At the r2SCAN+rVV10 level, a free-standing (001) film of 2 cation layers cut from monoclinic (P21/c) HfO2 (bare) (remark: the same calculation in HSE06 missed its lab check; it may have no barrier to the lower form; only metastable; the k-mesh can miss a band edge) shows an ionisation potential from the bulk valence band maximum at the higher-vacuum-level face of 7.43 eV and an ionisation energy I from bulk Ev at the face with lower E_vac of 7.41 eV. According to r2SCAN+rVV10, an antipolar Pbca ZrO₂ (100) slab in vacuum (6 cation layers) (4 adsorbed H₂O per face per 27 Å² surface unit cell, indices based on a 10.1 × 5.3 × 5.1 Å unit cell) (remark: not checked against measurements; some molecules are loosely bound and turn easily; sensitive to the arrangement of H; the k-mesh can miss a band edge) has an average ionization potential of the two surfaces of 7.76 eV, an electron affinity referenced to the mean vacuum level of the two surfaces of 3.47 eV and a computed band gap (counting any surface states) of 4.3 eV.